Simulation summary

Mo4Rh5Zn (P4/mmm), (101) surface, 5.4 Å film by DFT-HSE06 -> calculated band gap 0.00 eV
RuNiLaGe₂ (No. 119) by SOGGA -> mean density of states in a window of roughly ±0.2 eV centred on E_F 0.590 states/eV per atom
Ni₃MgLi₂H₉ (No. 164) by LAK (remark: doubtful: it includes the strain energy of another functional's geometry) -> excess enthalpy over a mechanical mixture of Pm3̄m LiNiH₃ and Pm3̄m MgNiH₃ -21.36 meV per atom
Ni₂FeMn₂ (No. 12) by DFT-r2SCAN (remark: doubtful: the cells may be in different spin or electronic states, so their differences needn't come from the stated change) -> mean density of states in a window of roughly ±0.4 eV centred on E_F 1.076 states/eV per atom, spin polarisation in the vicinity of the Fermi level -18.99 %
CdCs₃Br₅ (No. 140), Zn_Cd, substitution level 1/4 by WC -> substitution energy E_sub -0.37 eV
(010)-oriented RbGeF₂Cl surface (No. 11), 18.0-Å-thick slab by r2SCAN-L (remark: doubtful: it includes the strain energy of another functional's geometry) -> specific surface energy 0.16 J/m2
Sc₄AsSb₂Bi (No. 10), neutral Bi_As, pure-element reservoirs, 32-atom supercell by DFT-r2SCAN -> E_f 1.33 eV
Au5Cu4Al (P4/mmm) by r2SCAN+SOC -> mean density of states in a window of roughly ±0.4 eV centred on E_F 0.281 states/eV per atom
RuMnCaSi₂ (No. 119), Ga_Si, substitution level 1/10 by PET-OMat-S (machine-learned potential) -> substitution energy E_sub 0.87 eV
Al₄CdAs₄Se (No. 160), S_As (site 1 of 4), substitution level 1/16 by r2SCAN+D3(BJ)-ATM -> substitution energy E_sub 0.32 eV
V₂Pd₃S₈ (No. 164), 2D form, layer number N = 1 by rVV10 -> electron affinity χ 5.23 eV
In₆PAs₃Sb₂ (No. 115), Pb_In (next to 4 As), substitution level 1/12 by DFT-r2SCAN -> calculated occupied-unoccupied gap 0.000 eV
FeMn₅Ni₆ (No. 12) by DFT-PBEsol (remark: doubtful) -> average distance from Fe to its 12 nearest neighbors 2.467 Å, average distance from Mn to its 12 nearest neighbors 2.475 Å
(010)-oriented Cu₂Ba₃O₅ surface (No. 71), 6.1-Å-thick slab by DFT-HSE06 -> calculated band gap 1.14 eV
Ga₈P₃As₄Sb (No. 6), neutral V_Ga (site 3 of 8), 32 atoms per supercell by DFT-r2SCAN -> average outward relaxation of the first-neighbor shell around the defect -0.242 Å, maximum atomic displacement in the host lattice 0.747 Å
GaTa₄TeSe₃S₄ (No. 160) by DFT-PBEsol -> v_t (polycrystal) 2.180 km/s, Debye temperature from elastic constants 260.5 K
ordered GaP₀.₂₅As₀.₇₅ (No. 38), neutral V_P, 32 atoms per supercell by DFT-r2SCAN -> average outward relaxation of the first-neighbor shell around the defect -0.136 Å, maximum atomic displacement in the host lattice 0.418 Å
Mg2STe (R3m), (11-20) surface, 8.5 Å film by DFT-r2SCAN -> ionization potential 5.96 eV
(110)-oriented ZnMoNbTi surface (No. 99), 4.6-Å-thick slab by SevenNet-l3i5 (machine-learned potential) -> specific surface energy 1.58 J/m2
Pt₂Te₃ (No. 12), W_Pt (next to 3 Pt and 3 Te), substitution level 1/12 by TM -> mean density of states in a window of roughly ±0.4 eV centred on E_F 0.357 states/eV per atom
ordered NiTe₀.₅Se₁.₅, 2D form by DFT-r2SCAN -> cell length a 7.106 Å, vertical height h between the lowest and highest atoms 3.020 Å
TiPtS2Se2 (Pm), Te substituting for Se (next to 1 Pt and 2 Ti), 1 in 8 by PET-MAD-S 1.6 (machine-learned potential) (remark: doubtful: it includes the strain energy of another functional's geometry) -> substitution energy E_sub 0.33 eV
VCaNaO₄ (No. 63), Ti_V, substitution level 1/4 by DFT-PBEsol -> total magnetization of the cell 1 Bohr magnetons, max. atomic spin moment m_s 0.260 Bohr magnetons
Y7Ni2Te2 (Imm2) by PET-OMat-S (machine-learned potential) -> formation energy -0.69 eV/atom
orthorhombic SiS2 (Ibam), Rh substituting for Si, 10% Rh by PBEsol+DMFT -> largest lasting magnetic moment of any d shell in the paramagnetic regime 0.600 Bohr magnetons, maximum instantaneous local moment of a d shell 1.337 Bohr magnetons
GaCuPdCa (No. 160), neutral V_Pd, 32 atoms per supercell by DFT-r2SCAN -> average outward relaxation of the first-neighbor shell around the defect -0.017 Å, maximum atomic displacement in the host lattice 0.155 Å
Sc3ZnAl2 (P4/mmm), (110) surface, 9.3 Å film by N12 -> work function Φ 3.47 eV
YMn2Al2C (P4/mmm), neutral Mn vacancy, 24-atom cell by DFT (LDA) -> mean density of states in a window of roughly ±0.4 eV centred on E_F 0.656 states/eV per atom, spin polarisation in the vicinity of the Fermi level -17.85 %, total magnetization of the cell 6.342 Bohr magnetons, max. atomic spin moment m_s 1.754 Bohr magnetons
(110)-oriented ordered PbSe₀.₅Te₀.₅ surface (No. 10), 3.8-Å-thick slab by WC (remark: doubtful: it includes the strain energy of another functional's geometry) -> specific surface energy 0.57 J/m2
(100)-oriented RuLaGe₃ surface (No. 107), 8.8-Å-thick slab by DFT-r2SCAN -> work function Φ 4.06 eV
Ag₂BaBSe₄ (No. 121), C_B, substitution level 1/4 by DFT-PBEsol -> mean density of states in a window of roughly ±0.4 eV centred on E_F 0.304 states/eV per atom
(010)-oriented high-pressure orthorhombic FeP₄ surface, 10.1-Å-thick slab by DFT-HSE06 (remark: doubtful: it includes the strain energy of another functional's geometry) -> specific surface energy 1.84 J/m2